Compound & System & Theory & Remark & Interlayer binding energy per van der Waals gap [meV/Å^2] \\
\hline
3-layer stack of BN in Ab Bc Ab stacking & registry given bottom first, anions in caps & optB86b-vdW & not checked against measurements; this method probably binds layers somewhat too strongly & 24.96 \\
a 5-layer stack of WS2 in AbA BcB CaC AbA BaB stacking & sites lettered from the bottom, anions in capitals & optB86b-vdW & not checked against measurements; this method probably binds layers somewhat too strongly & 25.18 \\